Computed values

We ran DFT-LDA on MgCuPCl (space group Pmm2) (at 6 GPa) and found that its electronic density of states near the Fermi level (within about 0.2 eV) is 0.196 states/eV per atom and its ⟨vF⟩ is 5.483 10⁵ m/s.
When rock-salt GaTe (space group Fm-3m) is calculated with r2SCAN meta-GGA, the electronic density of states near the Fermi level (within about 0.2 eV) is 0.395 states/eV per atom and the ⟨vF⟩ is 11.38 10⁵ m/s.
When GdZnTl (space group P63/mmc) is calculated with DFT (PBE) (remark: doubtful), the electronic density of states near the Fermi level (within about 0.2 eV) is 0.545 states/eV per atom and the spin polarization around the Fermi energy is -29.46 %.
When GaNaSeTe (space group P4mm) is calculated with DFT-LDA, the electronic density of states near the Fermi level (within about 0.2 eV) is 0.413 states/eV per atom and the ⟨vF⟩ is 7.007 10⁵ m/s.
We ran PBE+D3 on Sn₄CuAu₃ (space group P2/m) (-2.4% biaxial (010) strain at constant perpendicular cell length) and found that its electronic density of states near the Fermi level (within about 0.2 eV) is 0.321 states/eV per atom.
We ran TPSS on SnGePb₆ (space group P-42m) ((001)-plane biaxial strain: +1.5%) and found that its electronic density of states near the Fermi level (within about 0.2 eV) is 0.251 states/eV per atom.
We ran r2SCAN meta-GGA on IrMo (space group R-3m) and found that its electronic density of states near the Fermi level (within about 0.2 eV) is 0.758 states/eV per atom, its ⟨vF⟩ is 6.623 10⁵ m/s and its structural energy difference relative to the P-3m1 form is -233.2 meV per atom.
When Al₅Nb₃ (space group Pmmm) ((001)-plane biaxial strain: +1.5%) is calculated with DFT (PBE), the electronic density of states near the Fermi level (within about 0.2 eV) is 0.540 states/eV per atom.
When VTi₂TaSi₄ (space group Pmm2) (pressure: 4 GPa) is calculated with optB88-vdW, the electronic density of states near the Fermi level (within about 0.2 eV) is 0.581 states/eV per atom.
When PtTe (space group R-3m) is calculated with rev-vdW-DF2, the electronic density of states near the Fermi level (within about 0.2 eV) is 0.487 states/eV per atom and the ⟨vF⟩ is 7.724 10⁵ m/s.
We ran PBE+SOC on Ag₂Cl₃ (space group R-3c) (in the Ag₂Br₃ lattice) and found that its electronic density of states near the Fermi level (within about 0.2 eV) is 1.283 states/eV per atom.
We ran DFT (PBE) on AlCo (space group P2₁3) (+4.5% biaxial (111) strain at constant perpendicular cell length) and found that its electronic density of states near the Fermi level (within about 0.2 eV) is 0.923 states/eV per atom.
We ran DFT-LDA on SnTaSe₄ (space group P-3m1) (in the VSnSe₄ lattice) and found that its electronic density of states near the Fermi level (within about 0.2 eV) is 0.348 states/eV per atom.
We ran MS2 on PtTi₄Si₃ (space group Pm) and found that its electronic density of states near the Fermi level (within about 0.2 eV) is 0.732 states/eV per atom.
When Zn₂HfSr (space group P4/mmm) (+2% strain applied along the [001] axis) is calculated with r2SCAN meta-GGA, the electronic density of states near the Fermi level (within about 0.2 eV) is 0.462 states/eV per atom.
We ran DFT (PBEsol) on Ti₂Y₂O₃S₃ (space group P-4m2) (pressure: 7.5 GPa) and found that its electronic density of states near the Fermi level (within about 0.2 eV) is 0.555 states/eV per atom, its spin polarization around the Fermi energy is -8.56 % and its largest atomic spin magnetic moment is 0.112 Bohr magnetons.
When SnMoS2Se2 (space group P3m1) is calculated with optB88-vdW, the electronic density of states near the Fermi level (within about 0.2 eV) is 0.248 states/eV per atom.
When CdMn3Te4 (space group P-3m1) is calculated with DFT (PBEsol) (remark: not the ground state), the electronic density of states near the Fermi level (within about 0.2 eV) is 0.773 states/eV per atom, the spin polarization around the Fermi energy is -24.70 % and the largest atomic spin magnetic moment is 3.672 Bohr magnetons.
When CsCl-type AuGd (pressure: 4 GPa) is calculated with r2SCAN meta-GGA (remark: doubtful), the electronic density of states near the Fermi level (within about 0.2 eV) is 0.699 states/eV per atom, the ⟨vF⟩ is 6.054 10⁵ m/s and the spin polarization around the Fermi energy is 7.03 %.
When TiNbO₄ (space group I-4m2) is calculated with r2SCAN meta-GGA, the electronic density of states near the Fermi level (within about 0.2 eV) is 0.429 states/eV per atom, the spin polarization around the Fermi energy is 78.50 % and the largest atomic spin magnetic moment is 0.454 Bohr magnetons.
When TiMo3N4 (space group P2/m) (+1.6% biaxial strain in the (001) plane) is calculated with r2SCAN+rVV10, the electronic density of states near the Fermi level (within about 0.2 eV) is 0.441 states/eV per atom.
We ran DFT (PBE) on Ni3In2Sb2 (space group Cm) (+3% biaxial strain in the (010) plane) and found that its electronic density of states near the Fermi level (within about 0.2 eV) is 0.448 states/eV per atom, its strain energy Es is 12.51 meV per atom and its average in-plane stress (σxx + σyy)/2 (tensile > 0) is 3.337 GPa.
We ran DFT (PBEsol) on SnMnAg₂S₄ (space group I-42m) ((001)-plane biaxial strain: +1%) (remark: doubtful) and found that its electronic density of states near the Fermi level (within about 0.2 eV) is 0.091 states/eV per atom and its spin polarization around the Fermi energy is 21.16 %.
We ran DFT (PBE) on V₂CSi (space group Pmmn) (pressure: 3 GPa) and found that its electronic density of states near the Fermi level (within about 0.2 eV) is 0.771 states/eV per atom.
We ran DFT (PBEsol) on NbTa₂TiN₄ (space group P2/m) (in the ZrTa₂NbN₄ lattice) and found that its electronic density of states near the Fermi level (within about 0.2 eV) is 0.464 states/eV per atom.
We ran rev-vdW-DF2 on K2WCl6 (space group Fm-3m) and found that its electronic density of states near the Fermi level (within about 0.2 eV) is 1.118 states/eV per atom.
We ran vdW-DF on PbSi4C2Ge3 (space group R3m) and found that its electronic density of states near the Fermi level (within about 0.2 eV) is 0.226 states/eV per atom.
We ran DFT (PBEsol) on Pt₅Th (space group P6/mmm) and found that its electronic density of states near the Fermi level (within about 0.2 eV) is 0.756 states/eV per atom.
When β-MnNi ([001]–[110] shear strain: +4.5%) is calculated with rSCAN, the electronic density of states near the Fermi level (within about 0.2 eV) is 0.536 states/eV per atom, the spin polarization around the Fermi energy is -40.89 %, the largest atomic spin magnetic moment is 3.828 Bohr magnetons, the strain energy Es is 9.221 meV per atom and the stress in shear is 5.294 GPa.
We ran DFT-LDA on NbMoSr₂O₆ (space group P4/mmm) (in the Sr₂MoVO₆ lattice) and found that its electronic density of states near the Fermi level (within about 0.2 eV) is 0.205 states/eV per atom.
When NiSBr (space group Pmmn) (in the CrSBr lattice) is calculated with rev-vdW-DF2, the electronic density of states near the Fermi level (within about 0.2 eV) is 0.640 states/eV per atom.
We ran DFT (PBE) on In₃Au₃N₂P₂ (space group P4mm) and found that its electronic density of states near the Fermi level (within about 0.2 eV) is 0.382 states/eV per atom.